First-principles data

According to DFT (PBEsol), a neutral rhodium vacancy (V_Rh) in MgZr2Rh [P4mm, tetragonal] (32-atom cell) has a N(E) within ~0.4 eV of E_F of 0.629 states/eV per atom.
At the HSEsol level, barium cobaltite(100) surface [Cmcm, orthorhombic] (5.7 Å film) shows a maximum local spin moment of 2.153 μ_B.
At the PET-OMat-S (machine-learned potential) level, neutral antisite selenium on the tellurium sublattice (Se_Te) (next to 1 Cd and 5 Pb) in Pb5CdSe3Te3 [P1, triclinic] (24-atom cell, from the pure elements) shows a formation enthalpy of -0.28 eV.
At the DFT (r2SCAN) level, LaCu2P2 [Fmmm, orthorhombic] shows an a-axis length of 5.508 angstrom, a lattice constant b of 5.510 angstrom, a unit cell dimension c of 11.24 angstrom, a density of 6.386 g/cc, an avg. NN distance r_NN of 2.508 angstrom and a mean interatomic distance between phosphorus and its 4 nearest neighbouring atoms of 2.353 angstrom.